First-principles data

We ran hybrid DFT (HSE06) on HgGe2I4 (space group R-3m) and found that its theoretical min. direct gap is 2.42 eV, its theoretical E_g^SOC is 2.27 eV and its theoretical direct band gap with SOC is 2.27 eV.
When NSe2 (space group P1) is calculated with r²SCAN+rVV10, the theoretical min. direct gap is 1.15 eV.
When TaSe2 (space group C2/m) is calculated with hybrid DFT (HSE06), the theoretical min. direct gap is 0.83 eV, the theoretical E_g^SOC is 0.59 eV and the theoretical direct band gap with SOC is 0.84 eV. Experimentally, TaSe2 (phase not stated) has a band gap of 0 eV (a metal, no gap).
When Cu2SiTe3 (space group Fdd2) is calculated with hybrid DFT (HSE06), the theoretical min. direct gap is 0.84 eV, the theoretical E_g^SOC is 0.64 eV and the theoretical direct band gap with SOC is 0.67 eV.
We ran hybrid DFT (HSE06) on NaSrMg2F7 (space group Imma) and found that its theoretical min. direct gap is 8.89 eV and its theoretical E_g^SOC is 8.79 eV.
We ran hybrid DFT (HSE06) on C6H8O6U (space group P-1) and found that its theoretical min. direct gap is 4.67 eV, its theoretical E_g^SOC is 4.47 eV and its theoretical direct band gap with SOC is 4.48 eV.
When PbBiFeTiO6 (space group Imm2) is calculated with hybrid DFT (HSE06), the theoretical min. direct gap is 3.44 eV and the theoretical E_g^SOC is 2.61 eV.
We ran hybrid DFT (HSE06) on TiSiO4 (space group F-43m) and found that its theoretical min. direct gap is 6.10 eV and its theoretical E_g^SOC is 5.86 eV.
When Mo2O2(PO4)(P2O7) (space group P21/c) is calculated with hybrid DFT (HSE06), the theoretical min. direct gap is 1.06 eV.
We ran hybrid DFT (HSE06) on Cs2PdC2 (space group P-3m1) and found that its theoretical min. direct gap is 2.60 eV and its theoretical E_g^SOC is 2.49 eV.
We ran hybrid DFT (HSE06) on langasite-type Sr3Al3TaSi2O14 and found that its theoretical min. direct gap is 6.46 eV, its theoretical E_g^SOC is 6.38 eV and its theoretical direct band gap with SOC is 6.43 eV.
We ran hybrid DFT (HSE06) on YUS3 (space group Pnma) and found that its theoretical min. direct gap is 0.36 eV.
When BaSrIn2Cl6 (space group R3) is calculated with hybrid DFT (HSE06), the theoretical min. direct gap is 4.15 eV and the theoretical E_g^SOC is 3.95 eV.
We ran hybrid DFT (HSE06) on Li8PoO6 (space group R-3) and found that its theoretical min. direct gap is 4.46 eV, its theoretical E_g^SOC is 3.56 eV and its theoretical direct band gap with SOC is 3.71 eV.
When AuSbS2 (space group C2/c) is calculated with hybrid DFT (HSE06), the theoretical min. direct gap is 1.72 eV, the theoretical E_g^SOC is 1.65 eV and the theoretical direct band gap with SOC is 1.65 eV.
We ran hybrid DFT (HSE06) on Na3Ce2ScSe6 (space group C2/m) and found that its theoretical min. direct gap is 2.94 eV.
When La2CuInSe4 (space group Cmcm) is calculated with hybrid DFT (HSE06), the theoretical min. direct gap is 1.55 eV and the theoretical E_g^SOC is 1.35 eV.
When PbLuCuSe3 (space group Cmcm) is calculated with DFT (r2SCAN), the theoretical min. direct gap is 1.62 eV and the theoretical E_g^SOC is 0.95 eV.
When Sr2ScNbO6 (space group C2/m) is calculated with GW (G0W0@r²SCAN), the theoretical min. direct gap is 5.10 eV, the spectral weight of the quasiparticle peak at the VBM is 0.76, the spectral weight of the quasiparticle peak at the CBM is 0.80, the theoretical E_g^SOC is 5.03 eV and the theoretical direct band gap with SOC is 5.10 eV.
We ran hybrid DFT (HSE06) on FrBa2Ni2F9 (space group R3m) and found that its theoretical min. direct gap is 6.36 eV and its theoretical E_g^SOC is 6.03 eV.
We ran hybrid DFT (HSE06) on RbSn2Cl5 (space group I4/mcm) and found that its theoretical min. direct gap is 3.88 eV, its theoretical E_g^SOC is 3.73 eV and its theoretical direct band gap with SOC is 3.82 eV.
We ran hybrid DFT (HSE06) on YAgS2 (space group Imma) and found that its theoretical min. direct gap is 3.19 eV and its theoretical E_g^SOC is 1.78 eV.
We ran hybrid DFT (HSE06) on Sr3Sn2VO9 (space group C2/m) and found that its theoretical min. direct gap is 3.05 eV and its theoretical E_g^SOC is 3.00 eV.
We ran hybrid DFT (HSE06) on La3BiCu2O8 (space group P4mm) and found that its theoretical min. direct gap is 1.55 eV.